First-principles data

Q: What does r2SCAN+rVV10 give for K2NiCl5 (I4mm)?
A: The maximum local spin moment is 0.854 Bohr magnetons.

Q: What does PBEsol give for a neutral Cu-on-Al antisite in tetragonal Pt<sub>3</sub>CuAl<sub>2</sub> (P4/mmm) (simulation box of 24 atoms)?
A: The average DOS within approximately ±0.4 eV of the Fermi level is 0.276 states/eV per atom.

Task: estimate the TASK result for a (0001)-oriented surface of Sm-type elemental lithium (t<sub>film</sub> = 14.9 Å).
Answer: average DOS within approximately ±0.2 eV of the Fermi level 0.450 states/eV per atom

Task: estimate the r2SCAN result for a substitutional P impurity at the As site in InAs (indium monoarsenide) (1 in every 16 substituted).
Answer: substitutional energy 0.1 eV

Q: What does PET-MAD-S 1.6+D3(BJ) (machine-learned potential) give for monoclinic CsRbLiSb (P2<sub>1</sub>/m)?
A: The incompressibility is 14 GPa.

Task: estimate the r2SCAN result for rhombohedral SrMg<sub>2</sub>YAu<sub>4</sub> (R-3m).
Answer: average DOS within approximately ±0.4 eV of the Fermi level 0.489 states/eV per atom

Task: estimate the r2SCAN+SOC result for a (10-10)-oriented surface of hexagonal CaY<sub>2</sub>Cu<sub>6</sub> (P6/mmm) (t<sub>film</sub> = 18.8 Å).
Answer: vacuum work function 3.6 eV

Q: What does PBEsol give for the (10-10) surface of Ge2Si (P-3m1) (6.8 Å film, hydrogen-capped)?
A: The calculated direct band gap is 1.410 eV.